{"formula": "the gas-phase ligand exchange PtH(CH3)(cod) + BH3 → PtH2(cod) + BH2CH3", "case": "cod: 1,5-cyclooctadiene", "xc": "ωB97M-V//ωB97X-D3(BJ)", "remark": "not checked against measurements", "reaction enthalpy at 298 K [kJ/mol]": -58.1, "Gibbs energy of reaction at 100 °C and 1 bar [kJ/mol]": -65.4, "Gibbs energy of reaction at 200 °C and 1 bar [kJ/mol]": -67.5, "Gibbs energy of reaction at 300 °C and 1 bar [kJ/mol]": -69.6, "Gibbs energy of reaction at 400 °C and 1 bar [kJ/mol]": -71.7}